DFT results

Crystal  Symmetry  Case  Theory  Remark  Result
reaction Ir(EtCp)(chd)(g) + 9/2 H2(g) → Ir(s) + 13/2 C2H4(g)  -  chd: 1,3-cyclohexadiene  CCSD(T) with measured sublimation enthalpies  -  reaction enthalpy at 298 K 1.61 eV
gaseous TaEtCl2⁻  -  anion of: dichloro(ethyl)tantalum  ωB97M-V//ωB97X-D3(BJ)  a ground state's spin is unsure  spin multiplicity of the lowest electronic state 2
[Fe(CH3N5)2(OH)2(H2O)2]+ in water  -  distorted octahedral, sextet, ligand bound by 2 ring N, protonated at ring N ×2; ligand, in any protonation state: 5-aminotetrazolate  ωB97M-V/SMD//B3LYP-D4 with no outer waters  -  Fe IAO atomic charge 1.85 e; mean intrinsic atomic orbital charge per 5-aminotetrazolate ligand 0.12 e; average intrinsic atomic orbital (IAO) charge per OH ligand -0.61 e; IAO group charge averaged over the water ligands 0.07 e; charge of the most positive hydrogen atom in the intrinsic atomic orbital basis 0.435 e; Fe spin population 4.27
amorphous Si3N4 with surface densities of 4.3 NH2 and 4.3 NH per nm²  -  reaction [C5H7O2]* + Ru(chd)(CO)3 → [C5H7O2]Ru(chd)(CO)2* + CO (Ru(chd)(CO)3 = tricarbonyl(1,3-cyclohexadiene)ruthenium) at a full inhibitor layer of acetylacetone (enol) (bound by Hacac + NH2* → C5H7O2* + NH3; 3.4 per nm²), less one molecule per cell,, 1.16 nm² cell  optB88-vdW//r²SCAN+rVV10  not checked against measurements; its edge-sharing tetrahedra may be unusually reactive; one patch of a glass that a learned potential made; the slab has a lower form  reaction energy from the separated reactants to the adsorbed products 0.60 eV
gas-phase dissociative ionization e⁻ + CoCp(N2) → CoCp + N2⁺ + 2 e⁻  -  -  PBE0-D3(BJ)//ωB97X-D3(BJ)  not checked against measurements  0 K thermochemical threshold energy 16.89 eV
rhombohedral indium gallium zinc oxide (ZnInGaO4)  R3m, No. 160  Bi_Ga  r²SCAN  -  nearest-neighbour distance dNN of Bi (neighbour: O), charge +2 2.04 angstrom; off-center distance of the Bi dopant, charge state +2 0.03 angstrom; nearest-neighbour distance dNN of Bi (neighbour: O), charge +1 2.12 angstrom; off-center distance of the Bi dopant, charge state +1 0.04 angstrom; nearest-neighbour distance dNN of Bi (neighbour: O), charge 0 2.19 angstrom; off-center distance of the Bi dopant, charge state 0 0.06 angstrom
gas-phase reaction CH2CHCHCO → CH2CHCH + CO  -  -  a collision-limit estimate on r²SCAN-D4//PBE0-D3(BJ) with Lindemann falloff  not checked against measurements; a species has a lower, rearranged form; the products need a change of spin  log k upper limit (base 10, k in s⁻¹) at 300 °C and 100 Pa N2 -7.7
gas-phase reaction Hf(NMe2)3(OH) → Hf(NMe2)3 + OH  -  -  PBE0-D3(BJ)  not checked against measurements  bond dissociation enthalpy, ΔH_298 535.3 kJ mol⁻¹; ΔS of reaction at T = 298 K and p = 1 bar 132 J/(mol K)
α-AlF3(01-12) at its fivefold site  -  reaction Al* + F* + HI(g) → AlI* + HF(g) at a top Al atom (originally bonded to 5 F), 1.92 nm² cell  ωB97M-V//r²SCAN+rVV10  not checked against measurements; a state may be metastable  reaction energy of ligand uptake 0.97 eV
the gas-phase dissociation Zr(O)H⁺ → ZrH + O⁺  -  -  ωB97M-V//ωB97X-D3(BJ)  not checked against measurements; a ground state's spin is unsure  E_diss at 0 K 14.72 eV
bare TiN(100) surface  -  reaction AlMe2(OiPr) → C5H12AlO* + H* (by C-H scission, with the H going to the surface's N; AlMe2(OiPr) = isopropoxodimethylaluminium), 1.16 nm² cell  RPBE//r²SCAN+rVV10  not checked against measurements  reaction energy from the separated reactants to the adsorbed products 0.82 eV
gas-phase reaction Al(EtCp) → AlH + cyclo[C(CHCH3)CHCHCHCH]  -  -  CCSD(T)//PBE0-D3(BJ)  the same calculation in ωB97M-V missed its lab check on main-group barriers; the saddle lies below the separated products  activation enthalpy at 298 K (one step) 211.7 kJ mol⁻¹
the gas-phase dissociation WSCl4 → WCl4 + S  -  -  r²SCAN-D4//ωB97X-D3(BJ)  not checked against measurements  dissociation energy at 0 K 4.27 eV
Ge-substituted ZrO2 (monoclinic, P21/c) with a Ge cation fraction of 3.12%  -  stress-free, one quasi-random Zr31GeO64 cell  HSE06  not checked against measurements  mean high-frequency relative permittivity 4.50
clean Si(001)-(2×1)  -  reaction SiH4(g) → SiH3* + H* (dissociative adsorption; SiH3 goes to the C atom and H to the Si atom) at the two atoms of one dimer (bare Si and bare C), 2.36 nm² cell  rev-vdW-DF2//r²SCAN+rVV10  not checked against measurements  precursor-state adsorption energy before reaction (negative = bound) -0.25 eV; reaction energy ΔE, separated reactants → product -2.04 eV
Ti-doped tetragonal Hf0.5Zr0.5O2 (P42/nmc) with 6.25% of the cation sites substituted  -  clamped to the polar phase's (111) plane at +3% biaxial strain, in its own lowest orientation, one quasi-random Hf15Zr15Ti2O64 cell  LDA  not checked against measurements; the tetragonal cell is distorted, and is tetragonal only on average  mean high-frequency relative permittivity 5.38
OH adsorbate on the clean (110) surface of tantalum  -  coverage 0.81 per nm², intact  RPBE  the same calculation in r2SCAN+rVV10 missed its lab check; at best metastable, as a reacted form is lower in r2SCAN+rVV10  adsorption energy (negative if bound) -4.53 eV
methylated silica glass (SiCOH) with three Si atoms per methyl group (simulation cell Si30C10O55H30)  -  reaction Si-CH3 + HCl → Si-Cl + CH4 of one molecule with one Si-CH3 bond, at one 1.84 Å bond picked for a low transition state, with the attacked Si bonded to 3 O and 1 C, and the leaving C to 3 H and 1 Si at angles of 111°, 111° and 111° to the bond  transition-state theory on r²SCAN+rVV10  not checked against measurements; the glass is a bond-switching model; no tunnelling or back reaction  common logarithm of the preexponential factor A in s⁻¹ (T = 900 °C, zero-point contribution included) 12.4
reaction N2* → 2 N* on Si-terminated CoSi2(111) precovered with 16.1 Si per nm²  -  1.12 nm² cell  rev-vdW-DF2  not checked against measurements; the surface itself rearranges; the products may have a lower form, or attract  reaction energy with each species adsorbed separately 0.35 eV
gaseous ZnCl(OCH2CF3)⁺  -  doublet, cation of: chloro(2,2,2-trifluoroethoxo)zinc  ωB97X-D3(BJ)  -  Zn–Cl separation 2.050 angstrom; Zn–O separation 1.988 angstrom; Cl–Zn–O angle 163 °
rutile TiO2 supercell (8 formula units) containing 1 oxygen vacancy and 2 Al substituting for Ti  -  lowest arrangement found, (110) film strained 50% of the way to the lattice of IrO2, space group Cm, the ideal rutile cell's axes a ≤ b  PBEsol  the same calculation in r2SCAN+rVV10 missed its lab check; the cell is polar, so this may be a frozen ferroelectric's response; r2SCAN+rVV10 missed a lab check of how strain shifts anatase's soft mode; undoped rutile TiO2 comes out much too soft  soft TO mode frequency for E ∥ a 254 1/cm; soft-mode frequency (E ∥ b) 254 1/cm; soft-mode frequency along the c axis 125 1/cm; a-axis soft-mode contribution normalized to the a-axis ionic dielectric constant 0.22; fraction of the b-axis ionic permittivity due to the soft mode 0.22; soft-mode fraction of the ionic dielectric constant along c 0.66
trigonal Ni2Al3  P-3m1, No. 164  C bound to the Al vacancy, the lowest of the inequivalent Al sites, C next to 4 Ni and 1 Al, including the vacancy's formation, C taken from CH4 with release of H2, removed Al referred to the pure element  r²SCAN+rVV10 on rescaled r²SCAN geometries  not checked against measurements  E_sol (no ZPE) 5.71 eV; solution energy E_sol with r²SCAN ZPE 5.09 eV
freestanding (110)-oriented film of rocksalt MgO (Fm-3m, 3 cation layers thick)  -  bare  HSE06 on r²SCAN+rVV10 geometries  this method missed its lab check; the k-mesh can miss a band edge  ionisation potential from the bulk valence band maximum averaged over the two faces 5.45 eV
dissociation of adsorbed HCHO into adsorbed HCO and H on Mo(111)  -  -  optB88-vdW//rev-vdW-DF2  not checked against measurements  reaction energy with each species adsorbed separately 0.11 eV